Calculated properties

BaInBi2 (P4/mmm) | r2SCAN+rVV10 | volume per atom 32.6 Å3/atom